LaCmV2O8 [I-4m2, no. 119]
functional: r2SCAN with spin–orbit coupling
magnetocrystalline anisotropy coefficient: 1.17 MJ/m³
magnetocrystalline energy: 1.3 meV per magnetic atom